Calculated properties

[a mean-field microkinetic model on optB88-vdW//rev-vdW-DF2 (worse than guessing on published processes)] thermal ALD of RhSi on Si-terminated MnP-type RhSi(011) (b < a < c) using [RhCl(PF₃)₂]2 followed by Si₂H₆, doses: 10 Pa for 2 s then 100 Pa for 10 s, with 5 s purges (remark: this model missed its lab check; growth from the precursor alone may be false; some by-products' volatility is assumed; saturation is unsure, as dense layers rebuild the surface; no growth of RhSi; that may be false, as this functional puts deposition too far uphill): net Rh gain per ALD cycle at a substrate temperature of 100 °C = 0.00 atoms/nm², net Si gain per ALD cycle at a substrate temperature of 100 °C = 0.00 atoms/nm²